Calculated properties

Crystal, Symmetry, Case, Functional, Calculated band gap [eV], measured
PdMoTiZr(110), F-43m, 6.8 Å slab, r2SCAN, 0.0, -
Ag2CaSe2, P-3m1, -, GW (G₀W₀@PBEsol), 1.2, -
GeBiSbTe4, Pm, -, HSE06, 0.5, "GeBiSbTe4 (trigonal, R-3m): band gap 0.2 eV"
Nb5Ge(010), Cmmm, 6.8 Å slab, HSE06, 0.0, -
Mn3Hf2Ge(10-10), P63/mmc, 8.5 Å slab, HSE06, 0.0, -
MgMnTeSe, Pmm2, -, PBEsol, 0.5, -
CdTlSbBr6, P312, -, rev-vdW-DF2, 2.6, -
Ga5InTe3Se3, Cm, -, HSE06+D3(BJ), 1.7, -
CaSc4Pd5, P4/mmm, "(110) surface, 9.4 Å film", HSE06, 0.0, -
Pb2HgSr4, R-3m, -, HSE06, 0.3, -
Ni6Pd2Fe(100), C2/m, 10.2 Å slab, rev-vdW-DF2, 0.0, -
Cd2BaLi2Ge2(10-11), R-3m, 7.8 Å slab, HSE06, 0.3, -
In2Zn2AgNaS6, Pm, -, HSE06, 1.7, -
ZnCoY2(110), Fm-3m, 7.2 Å slab, HSE06, 0.0, -
EuZn2Ge2, I4/mmm, -, HSE06, 0.0, -
La3Pt2Ge4, C2/m, "(010) surface, 6.5 Å film", HSE12s, 0.0, -
Sc2TiZn6, P6/mmm, -, HSE06, 0.0, -
D022 niobium trialuminide(100), -, 3.8 Å slab, PBEsol, 0.0, "bulk NbAl3 (phase not stated): band gap 0 eV (metallic, no gap)"
Zr3TiMo2N6, C2/m, -, OFR2, 0.0, -
NbV2, P63/mmc, -, HSE12s, 0.0, -
VTi(001), P4/nmm, 12.9 Å slab, HISS, 0.0, -
RuPt2Au, R-3m, "(11-20) surface, 4.1 Å film", r2SCAN, 0.0, -
GaFe3Ta2(10-10), P63/mmc, 4.2 Å slab, HSEsol, 0.0, -
AgCaBa4(110), P4/mmm, 5.8 Å slab, PBEsol, 0.0, -